First-principles data

CuPd2F11 [Ibam]
functional: r2SCAN+rVV10
remark: elastically unstable
single-crystal elastic constant C11: 78.1 GPa
single-crystal elastic constant C12: 20.6 GPa
single-crystal elastic constant C13: 31.7 GPa
single-crystal elastic constant C22: 14.7 GPa
single-crystal elastic constant C23: 3.7 GPa
single-crystal elastic constant C33: 58.2 GPa

Sc3Ga4 [Immm]
functional: r2SCAN meta-GGA
single-crystal elastic constant C44: 68.4 GPa
single-crystal elastic constant C55: 55.5 GPa
single-crystal elastic constant C66: 90.1 GPa

Ba5(BO3)3F [Pnma]
functional: r2SCAN meta-GGA
single-crystal elastic constant C44: 15.1 GPa
single-crystal elastic constant C55: 23.9 GPa
single-crystal elastic constant C66: 22.2 GPa

Rb2RuCl4F2 [C2/m]
functional: r2SCAN+rVV10
single-crystal elastic constant C46: -0.2 GPa

CH5FO4PSc [P212121]
functional: r2SCAN+rVV10
single-crystal elastic constant C11: 74.4 GPa
single-crystal elastic constant C12: -1.3 GPa
single-crystal elastic constant C13: -16.1 GPa
single-crystal elastic constant C22: 61.1 GPa
single-crystal elastic constant C23: 31.6 GPa
single-crystal elastic constant C33: 56.9 GPa

BaV10O15 [Cmce]
functional: r2SCAN+U
single-crystal elastic constant C44: 107 GPa
single-crystal elastic constant C55: 107 GPa
single-crystal elastic constant C66: 85.2 GPa

ScZr3C2Te2 [P3m1]
functional: r2SCAN meta-GGA
single-crystal elastic constant C11: 240 GPa
single-crystal elastic constant C12: 68.5 GPa
single-crystal elastic constant C13: 80.3 GPa
single-crystal elastic constant C33: 252 GPa
single-crystal elastic constant C44: 103 GPa
single-crystal elastic constant C14: 1.7 GPa

Sr3InGa3 [C2/m]
functional: r2SCAN meta-GGA
single-crystal elastic constant C44: 31.9 GPa
single-crystal elastic constant C55: 22.6 GPa
single-crystal elastic constant C66: 26.6 GPa
single-crystal elastic constant C15: -3.5 GPa
single-crystal elastic constant C25: 3.8 GPa
single-crystal elastic constant C35: -0.2 GPa

Sr2La2CuMnO8 [C2/m]
functional: r2SCAN+U
single-crystal elastic constant C11: 221 GPa
single-crystal elastic constant C12: 88.1 GPa
single-crystal elastic constant C13: 97.9 GPa
single-crystal elastic constant C22: 274 GPa
single-crystal elastic constant C23: 81.0 GPa
single-crystal elastic constant C33: 261 GPa

AgSbAsO6 [C2/c]
functional: r2SCAN meta-GGA
single-crystal elastic constant C44: 33.9 GPa
single-crystal elastic constant C55: 28.0 GPa
single-crystal elastic constant C66: 74.3 GPa
single-crystal elastic constant C15: 6.0 GPa
single-crystal elastic constant C25: 1.5 GPa
single-crystal elastic constant C35: 12.2 GPa

Ba2RhPdIn4 [Amm2]
functional: r2SCAN meta-GGA
single-crystal elastic constant C11: 83.2 GPa
single-crystal elastic constant C12: 54.8 GPa
single-crystal elastic constant C13: 28.3 GPa
single-crystal elastic constant C22: 96.1 GPa
single-crystal elastic constant C23: 33.4 GPa
single-crystal elastic constant C33: 41.7 GPa

Sc3Pd4Al [I4/mmm]
functional: r2SCAN meta-GGA
single-crystal elastic constant C11: 184 GPa
single-crystal elastic constant C12: 92.9 GPa
single-crystal elastic constant C13: 111 GPa
single-crystal elastic constant C33: 169 GPa
single-crystal elastic constant C44: 39.4 GPa
single-crystal elastic constant C66: 26.6 GPa

TiVC2 [P63/mmc]
functional: r2SCAN meta-GGA
single-crystal elastic constant C11: 525 GPa
single-crystal elastic constant C12: 136 GPa
single-crystal elastic constant C13: 185 GPa
single-crystal elastic constant C33: 471 GPa
single-crystal elastic constant C44: 127 GPa

Mn2CuGe [P4/mmm]
functional: r2SCAN meta-GGA
single-crystal elastic constant C11: 162 GPa
single-crystal elastic constant C12: 54.0 GPa
single-crystal elastic constant C13: 79.0 GPa
single-crystal elastic constant C33: 167 GPa
single-crystal elastic constant C44: 84.3 GPa
single-crystal elastic constant C66: 63.9 GPa

Sr3GeP4 [Pnma]
functional: r2SCAN+rVV10
single-crystal elastic constant C44: 25.3 GPa
single-crystal elastic constant C55: 21.6 GPa
single-crystal elastic constant C66: 39.0 GPa

NbOBr2Cl [C2]
functional: r2SCAN+rVV10
single-crystal elastic constant C46: 1.0 GPa

C6H5K2NaO7 [P-1]
functional: r2SCAN+rVV10
single-crystal elastic constant C44: 10.4 GPa
single-crystal elastic constant C55: 9.8 GPa
single-crystal elastic constant C66: 20.2 GPa
single-crystal elastic constant C14: 1.0 GPa
single-crystal elastic constant C15: -0.8 GPa
single-crystal elastic constant C16: 1.2 GPa

Sr3LaPt2 [C2/m]
functional: r2SCAN meta-GGA
single-crystal elastic constant C46: -0.8 GPa

Ca4Cu3In [Pmm2]
functional: r2SCAN meta-GGA
single-crystal elastic constant C11: 45.7 GPa
single-crystal elastic constant C12: 29.0 GPa
single-crystal elastic constant C13: 29.7 GPa
single-crystal elastic constant C22: 57.1 GPa
single-crystal elastic constant C23: 33.0 GPa
single-crystal elastic constant C33: 52.4 GPa

C6H14Cl2MnN2O4 [P21]
functional: r2SCAN+rVV10
single-crystal elastic constant C46: -1.0 GPa

LuPS4 [P21/c]
functional: r2SCAN+rVV10
single-crystal elastic constant C46: -7.4 GPa

BaTi(AsO4)2 [P-3]
functional: r2SCAN meta-GGA
single-crystal elastic constant C15: 1.8 GPa

Mg2HfZr9 [P4/mmm]
functional: r2SCAN meta-GGA
single-crystal elastic constant C11: 121 GPa
single-crystal elastic constant C12: 71.0 GPa
single-crystal elastic constant C13: 64.1 GPa
single-crystal elastic constant C33: 122 GPa
single-crystal elastic constant C44: 52.2 GPa
single-crystal elastic constant C66: 60.1 GPa

Na2U(PO4)2 [P-3]
functional: r2SCAN+U
single-crystal elastic constant C15: 0.0 GPa

ErRh3Si2 [Imma]
functional: r2SCAN meta-GGA
single-crystal elastic constant C44: 116 GPa
single-crystal elastic constant C55: 87.8 GPa
single-crystal elastic constant C66: 82.8 GPa

YCoC2 [Amm2]
functional: r2SCAN meta-GGA
single-crystal elastic constant C44: 148 GPa
single-crystal elastic constant C55: 85.2 GPa
single-crystal elastic constant C66: 86.7 GPa

CuCoZrS4 [Imma]
functional: r2SCAN meta-GGA
single-crystal elastic constant C44: 44.0 GPa
single-crystal elastic constant C55: 35.0 GPa
single-crystal elastic constant C66: 33.0 GPa

KMoP2O7 [P21/c]
functional: r2SCAN+U
single-crystal elastic constant C46: -0.3 GPa

LaTiN2 [Pmmn]
functional: r2SCAN meta-GGA
single-crystal elastic constant C44: 94.7 GPa
single-crystal elastic constant C55: 46.5 GPa
single-crystal elastic constant C66: 124 GPa

Lu2MgSe4 [Fd-3m]
functional: r2SCAN+rVV10
single-crystal elastic constant C11: 80.3 GPa
single-crystal elastic constant C12: 51.7 GPa
single-crystal elastic constant C44: 30.3 GPa

BiAuF8 [P21/m]
functional: r2SCAN+rVV10
single-crystal elastic constant C11: 52.1 GPa
single-crystal elastic constant C12: 25.3 GPa
single-crystal elastic constant C13: 29.6 GPa
single-crystal elastic constant C22: 55.9 GPa
single-crystal elastic constant C23: 34.2 GPa
single-crystal elastic constant C33: 73.8 GPa

AgMgGaTe3 [Cm]
functional: r2SCAN+rVV10
single-crystal elastic constant C11: 73.1 GPa
single-crystal elastic constant C12: 28.5 GPa
single-crystal elastic constant C13: 35.2 GPa
single-crystal elastic constant C22: 65.4 GPa
single-crystal elastic constant C23: 34.5 GPa
single-crystal elastic constant C33: 64.1 GPa